DFT results

When Al/Cu-terminated θ-CuAl₂(101) with adsorbed cyclo[CCH₂CH₂CHCHCH₂CH₂CH] is calculated with RPBE//rev-vdW-DF2 (remark: the same calculation in rev-vdW-DF2 missed its lab check), the reaction energy of formation from gaseous CH₄ and gaseous H₂ is 9.75 eV.
When CN on Ir(100) (A = 1.19 nm²) is calculated with r2SCAN+rVV10//rev-vdW-DF2, the E_f/adsorbate (mean) at 10.1 per nm², gas references CH₄, NH₃ and H₂ is 2.64 eV, the E_f/adsorbate (mean) at 11.8 per nm², gas references CH₄, NH₃ and H₂ is 2.97 eV and the E_f/adsorbate (mean) at 13.4 per nm², gas references CH₄, NH₃ and H₂ is 3.24 eV.
We ran ωB97M-V/C-PCM//B3LYP-D4 on the aqueous cleavage of the Si-Si bond of SiH(OH)-Si on an edge of a ten-atom cage cut from silicon and capped with H, as on a (100) face (a cluster model of silicon) by acid hydrolysis with H3O⁺ (extra explicit H2O: 3, etchant: 1 mol/L, pathway: direct, no adduct) (remark: this method missed its lab check; the change with temperature is unreliable; probably too high, as the hydronium must stay beside the bond) and found that its log10 of the Eyring rate constant per bond (s⁻¹) at 80 °C and 1 M etchant is -12.1 and its log10 of the Eyring rate constant per bond (s⁻¹) at 160 °C and 1 M etchant is -9.6.
When the lithium–aluminum complex (Li(Ga)–Al(Ga)) in wurtzite gallium mononitride (charge -2, atom: Li with 4 N at 2.03 to 2.05 Å, part of the defect) is calculated with r2SCAN ΔSCF (remark: such values missed their lab check, which had only other elements), the ΔE_B(Li 1s) relative to Li_Ga (q = -2) is 0.09 eV, the initial-state contribution to the Li 1s core-level shift relative to substitutional Li on the Ga site in charge state -2 is 0.07 eV and the final-state contribution to the Li 1s core-level shift relative to Li on the Ga site in charge state -2 is 0.02 eV.
We ran B3LYP-D4/C-PCM on the fifth transition state in the aqueous cleavage of the Hf-N bond of Hf(NH2)3-NHHf(NH2)3 (a cluster model of a nitrogen-rich nitride of Hf) by HF2⁻ (3 further explicit waters, etchant at 1 mol/L, a path on which the metal first binds the new group; at this point: Hf-N breaks) and found that its length of the Hf–N bond to the leaving group is 3.071 Å and its magnitude of the imaginary vibrational frequency is 90 cm^-1.
We ran r2SCAN on a near-interface interstitial O atom in the Al₂SiO₅-on-GaN(0001) stack (depth 4.6 Å in a-Al₂SiO₅ from interface 2 (N-face GaN (000-1) against Al₂SiO₅), coordinated by 2 Al and 1 O at q = 0, by 2 Al at q = -2) (remark: one site in one model; includes a wider rearrangement of the stack; the defect moves or rebonds away from this site; its depth differs with its charge; the same calculation in HSE06 missed its lab check) and found that its Fermi level position above the GaN VBM where the stable charge state changes between 0 and -2 is 0.56 eV.
We ran rev-vdW-DF2//r2SCAN+rVV10 on the reaction La(NMe2)2* + Cl* + HNMe2(g) → La(NMe2)3* + HCl(g) at a top La atom (originally bonded to 8 Cl) on LaCl₃(10-10) (cell area 1.96 nm²) (remark: not checked against measurements; a state may be metastable) and found that its reaction energy of the ligand's uptake is 1.84 eV.
We ran PBE0-D3(BJ) on r2SCAN+rVV10 geometries on the reaction Ge-S + NH3 → Ge-NH2 + H-S of one molecule with one Ge-S bond in GeS₂ (amorphous) (at a typical Ge–S–Ge linkage of 100°, breaking bond 2.22 Å, target Ge bonded to 4 S, leaving S to 2 Ge) (remark: barely checked against measurements; a learned potential made the glass; other bonds change too; probably about 0.2 eV too low, to judge by coupled cluster on molecules; the highest of 2 saddles; includes the molecule's move from another atom, where it may react more easily) and found that its activation energy relative to the molecule's lowest-energy state next to the bond is 1.23 eV.
When an O atom (bonded to 3 Ga; 2.89 Å from the defect) at an O vacancy holding one H (charge -1; as H on metal; the missing O was bonded to 2 Ga and 1 Zn; nearest metals Ga at 1.6 Å, Ga at 1.6 Å, Zn at 2.3 Å, Ga at 2.9 Å and Ga at 3.1 Å) in amorphous Ga-Zn oxide (Ga:Zn = 5:1) is calculated with r2SCAN (remark: not checked against measurements; a learned potential made the glass; metals trap two of the electrons; without the cell's charged background, about 0.2 eV higher per unit of positive charge; with the core hole its sign may differ), the O 1s XPS binding energy shift (initial-state approximation) referenced to the mean of all O sites in the defect-free film is 0.52 eV and the O 1s binding energy shift in the initial-state approximation, relative to the same atom without the defect is -0.01 eV.
We ran HSE06 on r2SCAN geometries on an O atom (bonded to 4 In at 2.05 to 2.22 Å) in amorphous InGaZnO_x (In/Ga/Zn molar ratio 3/1/1) (pristine, quenched model 7) (remark: such values missed their lab check; a learned potential made the glass) and found that its electric quadrupole coupling constant C_Q of the O-17 nucleus is -2.57 MHz.
We ran rev-vdW-DF2 on CH₃OH on the (0001) surface of ruthenium precovered with 2.9 CH₂CHCH₂ species per nm² (A = 1.02 nm²) and found that its net adsorbate charge (Bader partitioning of the electron density) is -0.10 e, its Δφ on adsorption is 0.23 eV and its highest unscaled harmonic adsorbate frequency ω_max is 3226 cm^-1.
We ran HSE06 on r2SCAN geometries on an In atom (bonded to 5 O; 3.64 Å from the defect) at interstitial H (charge +1; as a hydroxyl; nearest metals Zn at 2.3 Å, Zn at 2.4 Å, In at 2.5 Å, Zn at 2.5 Å and Zn at 2.6 Å) in In-Zn-O in the amorphous phase (In:Zn at. ratio 1:2) (remark: such values missed their lab check, which had only other elements; a learned potential made the glass) and found that its ¹¹⁵In NQCC (C_Q) is 121 MHz.
When the reaction H2O* + I* → HI* + OH* on Al-terminated Ni2Al3(10-11) is calculated with optB88-vdW//rev-vdW-DF2 (remark: the same calculation in rev-vdW-DF2 missed its lab check; a lower minimum lies just before the saddle), the E_act vs. separately adsorbed reactants is 0.74 eV.
We ran ωB97X-D3(BJ) on the initial complex formed between Hf(OH)₃Cl and H₂O in the gas phase before protolytic cleavage to Hf(OH)₄ and HCl (2S+1 = 1) and found that its H-Cl internuclear distance for the bond formed in going from reactants to products is 2.66 Å and its H-Cl Mayer bond order (bond formed by the reaction) is 0.03.
When a Ru atom (bonded to 4 C, and to 2 Ru and 2 Al of the surface) of intact adsorbed (benzene)(1,3-cyclohexadiene)ruthenium on bare RuAl(110) (coverage 1.00 per nm²) is calculated with r2SCAN ΔSCF on r2SCAN+rVV10 geometries (remark: its lab check passed, but had no case like this; partly dissociated, with a bond stretched by over 18%; its calibration, in a metal, may not carry over; at best metastable, as a reacted form is lower; less sure for a transition metal in a compound), the Ru 3d5/2 binding energy (referenced to the Fermi level, calibrated to one measured line) is 279.45 eV.
We ran PBEsol ΔSCF on r2SCAN+rVV10 geometries on a C atom (in CH3; bonded to 3 H, and to Rh of the surface) of the adsorbed product of the step SiMe3* → SiMe2* + Me* (earlier: SiMe3(NMe2) dissociates at its bond to NMe2) on adsorbate-free Rh (111) facet (adsorbed at an areal density of 1.01/nm²) (remark: not checked against measurements; the product may have lower forms) and found that its core-level C 1s binding-energy shift (relative to C bonded to 3 H and Si in gaseous SiMe3(NMe2), after adding the adsorbate-free surface's work function) is -1.51 eV.
We ran harmonic transition-state theory on optB88-vdW//rev-vdW-DF2 on the reaction ZrCp2Cl2* + AlI2* → ZrCp2Cl* + AlClI2* on Al-terminated D023-ZrAl3(110) (remark: the same calculation in rev-vdW-DF2 missed its lab check on barriers; a lower minimum lies just before the saddle) and found that its log10 of the forward rate constant in s⁻¹ at 200 °C, per site at unit coverages is 13.0, its log10 of the forward rate constant in s⁻¹ at 300 °C, per site at unit coverages is 13.0 and its log10 of the forward rate constant in s⁻¹ at 400 °C, per site at unit coverages is 12.8.
We ran RPBE on r2SCAN geometries on Sb on C's site in TaC (Fm-3m) (rich limits set by the pure elements or spontaneous vacancies, ignoring other compounds) (remark: not checked against measurements; may not be converged with the cell's size) and found that its defect formation energy of dissolved Sb, Ta-rich chemical potentials, bulk Sb reference is 7.82 eV and its defect formation energy of dissolved Sb, C-rich chemical potentials, bulk Sb reference is 8.23 eV.
We ran r2SCAN on N on Si's site near the interface of SiO2 on Si0.75Ge0.25(001) strained to Si (distance from interface 1 into the Si₀.₇₅Ge₀.₂₅: 2.4 Å) (remark: one site in one model; one charge is only metastable; includes a wider rearrangement of the stack; the same calculation in HSE06 missed its lab check) and found that its Fermi level position above the Si₀.₇₅Ge₀.₂₅ VBM where the stable charge state changes between +1 and 0 is -0.22 eV.
When an iron substitutional on silicon (Fe(Si)) in β-trisilicon tetranitride (P6₃/m) (ground-state configuration in each charge state) is calculated with DD-r2SCAN (remark: the supercell may bias an open shell's anisotropy; not checked against measurements), the lowest principal elastic dipole moment at charge -1 and E_F = E_v (positive sign: defect expands the lattice) is 9.7 eV, the elastic dipole P_mid (intermediate eigenvalue, positive for outward expansion of the crystal), charge -1, E_F = VBM is 14.2 eV and the largest eigenvalue of the defect force-dipole tensor at charge -1, with the Fermi level at the valence band edge (positive when the defect expands the lattice) is 15.7 eV.
When the band of the Si-O stretch of OH bonded to Si (mixed with the bend of OH bonded to Si; motion of the slab's own bonds; 7 modes per cell) at the reacting site before the step O-SiMe3* + BCl3 → O-BCl2* + SiMe3Cl (earlier: SiMe3(NMe2) binds at O-H and loses NMe2 as HNMe2) on α-cristobalite SiO2(101) with 4.9 single silanols per nm² (1.6 nm² cell) is calculated with PBEsol (remark: not checked against measurements), the IR intensity per cell with the field normal to the surface is 440 km/mol.
When the O atom (of those within 4 Å) whose 1s level changes most at an O vacancy (charge +2) in amorphous In-Zn oxide (In:Zn = 2:1) is calculated with HSE06 ΔSCF on r2SCAN geometries (remark: not checked against measurements; a learned potential made the glass; without the cell's charged background, about 0.2 eV higher per unit of positive charge; some sites aren't minima in HSE06; some sites include a lasting rearrangement of the glass), the chemical shift of the O 1s binding energy with respect to its average in the defect-free film, averaged over the 9 O atoms bound to 3 In and 1 Zn is 0.34 eV and the mean O 1s core-level binding-energy shift over the 12 sites bonded to 4 In (relative to the O mean in the defect-free film) is 0.39 eV.
When the reaction Si-Si + H2S → Si-SH + H-Si of one molecule with one Si-Si bond in amorphous SiC:H with a hydrogen content of 42 at.% (simulation cell Si₄₀C₄₄H₆₀) (scission of a representative 2.47 Å Si–Si bond, attacked end attached to 3 C and 1 Si, leaving end to 3 C and 1 Si at 101°, 110° and 119° relative to the scissile bond) is calculated with PBE0-D3(BJ) on r2SCAN+rVV10 geometries (remark: not checked against measurements; the glass is a bond-switching model), the pre-reaction complex (PRC) formation energy from the free gas molecule and the empty glass host is 1.77 eV.
When the band of the Ge-Cl stretch of Cl bonded to Ge (one mode per cell) at the reacting site after the step MoO2Cl2 → MoO2Cl* + Cl* on Ge(100)-p(2×2) (clean, buckled dimers) (simulation cell of 1.3 nm²) is calculated with rev-vdW-DF2 (remark: the product may have lower forms), the average length of the stretching bonds is 2.219 Å.